DFT results

BaLaCuCoO5 [P4mm] by r2SCAN+U => mean Bader basin volume (Ba) 22.0 Å³, mean Bader basin volume (La) 17.1 Å³, mean Bader basin volume (Cu) 10.2 Å³, mean Bader basin volume (Co) 9.0 Å³, mean Bader basin volume (O) 12.6 Å³
Zr3TiSn [P21/c] by DFT-r2SCAN => mean Bader basin volume (Zr) 20.4 Å³, mean Bader basin volume (Ti) 17.4 Å³, mean Bader basin volume (Sn) 29.7 Å³
Ta2PdS6 [C2/m] by r2SCAN+rVV10 => mean Bader basin volume (Pd) 17.2 Å³, mean Bader basin volume (Ta) 11.7 Å³, mean Bader basin volume (S) 22.5 Å³
LaRe2Si2 [Imma] by DFT-r2SCAN => mean Bader basin volume (La) 21.1 Å³, mean Bader basin volume (Re) 16.9 Å³, mean Bader basin volume (Si) 18.9 Å³
InNb4O5F [P4/mmm] by DFT-r2SCAN => mean Bader basin volume (In) 23.2 Å³, mean Bader basin volume (Nb) 12.6 Å³, mean Bader basin volume (O) 12.3 Å³, mean Bader basin volume (F) 12.8 Å³
Sr2YPd4Ge3 [P-4m2] by DFT-r2SCAN => mean Bader basin volume (Sr) 18.7 Å³, mean Bader basin volume (Y) 16.3 Å³, mean Bader basin volume (Pd) 23.5 Å³, mean Bader basin volume (Ge) 21.3 Å³
HfTi4Ir5 [P4/mmm] by DFT-r2SCAN => mean Bader basin volume (Hf) 12.8 Å³, mean Bader basin volume (Ti) 8.8 Å³, mean Bader basin volume (Ir) 21.0 Å³
MnPS4 [P-1] by r2SCAN+rVV10 => mean Bader basin volume (Mn) 10.6 Å³, mean Bader basin volume (P) 10.1 Å³, mean Bader basin volume (S) 26.3 Å³
Ce3Ga4Cl [I4/mcm] by DFT-r2SCAN => mean Bader basin volume (Ce) 22.5 Å³, mean Bader basin volume (Ga) 23.5 Å³, mean Bader basin volume (Cl) 22.6 Å³
Ca2NiWO6 [C2/m] by r2SCAN+U => mean Bader basin volume (Ca) 11.7 Å³, mean Bader basin volume (Ni) 8.5 Å³, mean Bader basin volume (W) 8.3 Å³, mean Bader basin volume (O) 12.6 Å³
YCu2Se3 [C2/m] by DFT-r2SCAN => mean Bader basin volume (Y) 15.2 Å³, mean Bader basin volume (Cu) 14.3 Å³, mean Bader basin volume (Se) 31.4 Å³
V17Mn3Si12 [Amm2] by DFT-r2SCAN => mean Bader basin volume (V) 10.4 Å³, mean Bader basin volume (Mn) 11.5 Å³, mean Bader basin volume (Si) 16.2 Å³